Calculated properties

r2SCAN gives H_O in tetragonal HfO2 in P42/nmc (remark: this charge state isn't settled) a distance from the H atom to its nearest neighbour, Hf (charge -5) of 1.92 Å and a displacement of the H atom from the lattice site (charge -5) of 1.23 Å.